{"formula": "elpasolite Cs2NaErCl6", "xc": "self-consistent phonons (a learned potential corrected by PBEsol, on DFT's structure as the potential relaxed it when warm)", "anharmonicity measure σ^A at 300 K (SCPH, structure relaxed with a PBEsol-corrected MLIP)": 0.38}